* adsorbed CH3CHOH on Ir(111) with preadsorbed CH2CHCH2 at 2.9 per nm², slab cell with a surface area of 1.03 nm²: rev-vdW-DF2 (remark: this method missed its lab check on clean surfaces) ΔE_form with CH4, H2O and H2 gases as the energy reference 1.38 eV, E_ads − E_ads(clean surface), positive if weaker 0.24 eV